Calculated properties

Compound & Symmetry & Theory & Result \\
\hline
K3CrF6 & Fm-3m & r²SCAN+U & ⟨V_Bader⟩(K) 20.1 Å3; ⟨V_Bader⟩(Cr) 7.3 Å3; ⟨V_Bader⟩(F) 16.4 Å3 \\
Cs2PuI6 & Fm-3m & r²SCAN+rVV10 & VB1–VB2 splitting in the spin channel of the VBM 0.00 eV \\
Rb4Y3NpS8 & R-3m & r²SCAN+rVV10 & abs(m_spin) on Np (SOC) 3.50 Bohr magnetons; net spin magnetic moment including spin–orbit interaction 3.86 μB per formula unit \\
Ba3CeV2O9 & C2 & r²SCAN+U & E_hull 70 meV/atom; theoretical density 6.28 g/cm3 \\
Ag5Sb & C2/m & r²SCAN & ρλ along the worst axis 18.3 ×10⁻¹⁶ Ω m² \\
RhP3O9 & P-1 & r²SCAN & stiffness coefficient c11 83.1 GPa; stiffness coefficient c12 9.8 GPa; stiffness coefficient c13 21.0 GPa; stiffness coefficient c22 48.4 GPa; stiffness coefficient c23 3.6 GPa; stiffness coefficient c33 72.9 GPa \\
RaMgBiH & P3m1 & r²SCAN+rVV10 & ⟨q_Bader⟩(Ra) 1.37 e; ⟨q_Bader⟩(Mg) 1.51 e; ⟨q_Bader⟩(Bi) -2.07 e; ⟨q_Bader⟩(H) -0.82 e \\
RaCo2(AsO4)2 & R-3 & r²SCAN+U & depth of the opposite-spin VBM below the overall VBM 0.27 eV; opposite-spin CBM relative to the overall CBM 0.19 eV \\
(NH4)2SiF6 (ammonium hexafluorosilicate) & P63mc & r²SCAN+rVV10 & dNN(N–H) 1.02 Å; dNN(Si–F) 1.70 Å \\
Ti7P2S2 & Imm2 & r²SCAN & ⟨q_Bader⟩(Ti) 1.06 e; ⟨q_Bader⟩(P) -1.89 e; ⟨q_Bader⟩(S) -1.81 e \\
TlVCl2F & P4/mmm & r²SCAN+U & atomic volume 21.2 Å³ per atom \\
SrCa2CdBr8 & P2/m & r²SCAN+rVV10 & E_hull 38 meV/atom; cohesive energy 3.61 eV atom⁻¹; theoretical density 3.93 g/cm3 \\